| Crystal | Space group | Case | Functional | Lowest optical phonon frequency at Γ (imaginary shown as negative) [1/cm] |
|---|---|---|---|---|
| rhombohedral Ga2 Se3 Te1 Tl2 | R3m | (0001) plane strained biaxially by +2.4% | DFT (LDA) | 19.46 |